Cr7C5 [Pnma] / DFT-PBEsol / shear modulus: 158 GPa / modulus of elasticity: 411 GPa
(111) Ni6GeB2 surface [Immm], spin-unpolarized / DFT-r2SCAN / γ_surf: 1.84 J/m²